Calculated properties

F migration by the interstitial mechanism in TiAl3 [I4/mmm] was studied in r2SCAN+rVV10 on rescaled r2SCAN geometries (remark: not checked against measurements), where its migration barrier for diffusion within the (001) plane (without zero-point energy) equals 0.16 eV and its migration barrier for diffusion within the (001) plane (with zero-point energy from r2SCAN) equals 0.14 eV.